{"formula": "tetragonal Nb₅Se₂", "sg": "I4/mmm, No. 139", "xc": "optB86b-vdW", "D_calc [g cm⁻³]": 7.88, "energy above the convex hull of competing phases [meV/atom]": 17, "total DOS at the Fermi energy [per eV per atom]": 0.78}